tetragonal BaCuSF (barium copper sulfur fluoride) (space group P4/nmm), (101) face, terminated by S over CuF, from the bulk band edges
functional: r2SCAN meta-GGA
ionization potential (IP): 3.76 eV